First-principles data

- the gas-phase reaction NHBr2 → NHBr + Br: PBE0-D3(BJ) (remark: not checked against measurements) bond dissociation enthalpy at 298 K 156.9 kJ/mol, reaction entropy at 298 K and 1 bar 130 J/(mol K)
- gas-phase reaction GaBr3(CO) → GaBr3 + CO: ωB97M-V//PBE0-D3(BJ) (remark: this method missed its lab check) bond dissociation enthalpy at 298 K 22.1 kJ/mol, Gibbs energy of reaction at 298 K and 1 bar -17 kJ/mol, Gibbs energy of reaction at 500 K and 1 bar -45 kJ/mol, Gibbs energy of reaction at 700 K and 1 bar -72 kJ/mol
- gas-phase reaction Ti(OtBu)4 → Ti(OtBu)3 + OtBu: ωB97M-V//PBE0-D3(BJ) (remark: not checked against measurements) bond dissociation enthalpy at 298 K 399.0 kJ/mol, Gibbs energy of reaction at 298 K and 1 bar 328 kJ/mol, Gibbs energy of reaction at 500 K and 1 bar 278 kJ/mol, Gibbs energy of reaction at 700 K and 1 bar 227 kJ/mol
- gas-phase reaction V(SiMe3)Cl3 → VCl3 + SiMe3: r2SCAN-D4//PBE0-D3(BJ) (remark: not checked against measurements) bond dissociation enthalpy at 298 K 168.9 kJ/mol
- gas-phase reaction ScCl2 → ScCl + Cl: PBE0-D3(BJ) (remark: not checked against measurements; a ground state's spin is unsure) bond dissociation enthalpy at 298 K 496.9 kJ/mol, reaction entropy at 298 K and 1 bar 100 J/(mol K)
- gas-phase reaction P(OH)3 → P(OH)2 + OH: CCSD(T)//PBE0-D3(BJ) (remark: not checked against measurements) bond dissociation enthalpy at 298 K 440.1 kJ/mol
- gas-phase reaction CdF2 → CdF + F: ωB97M(2)//PBE0-D3(BJ) bond dissociation enthalpy at 298 K 427.5 kJ/mol
- the gas-phase reaction Bi(NHMe)3 → Bi(NHMe)2 + NHMe: CCSD(T)//PBE0-D3(BJ) (remark: not checked against measurements) bond dissociation enthalpy at 298 K 219.7 kJ/mol
- gas-phase reaction Ti(nPr)4 → Ti(nPr)3 + nPr: ωB97M-V//PBE0-D3(BJ) bond dissociation enthalpy at 298 K 244.5 kJ/mol, Gibbs energy of reaction at 298 K and 1 bar 188 kJ/mol, Gibbs energy of reaction at 500 K and 1 bar 148 kJ/mol, Gibbs energy of reaction at 700 K and 1 bar 108 kJ/mol
- gas-phase reaction NbI2 → NbI + I: PBE0-D3(BJ) (remark: not checked against measurements) bond dissociation enthalpy at 298 K 337.0 kJ/mol, reaction entropy at 298 K and 1 bar 114 J/(mol K)
- gas-phase reaction SnCl3(acac) → SnCl3 + acac, acac: acetylacetonato: PBE0-D3(BJ) (remark: not checked against measurements) bond dissociation enthalpy at 298 K 288.9 kJ/mol, reaction entropy at 298 K and 1 bar 202 J/(mol K)
- gas-phase reaction SnMe3(CH2tBu) → SnMe3 + CH2tBu: r2SCAN-D4//PBE0-D3(BJ) bond dissociation enthalpy at 298 K 251.6 kJ/mol